Simulation summary

Hf3VC3N (#8), in the unit cell of Ti3VC3N
functional: PBEsol
mean density of states in a window of roughly ±0.2 eV centred on EF: 0.220 states/eV per atom

HfTiN2H2 (#99)
functional: rSCAN
mean density of states in a window of roughly ±0.2 eV centred on EF: 0.070 states/eV per atom

Cd2SnSiAs4 (I-42m)
functional: MS0
mean density of states in a window of roughly ±0.2 eV centred on EF: 0.056 states/eV per atom

intermetallic RhAgNiAl5 (#156)
functional: SCAN
mean density of states in a window of roughly ±0.2 eV centred on EF: 0.227 states/eV per atom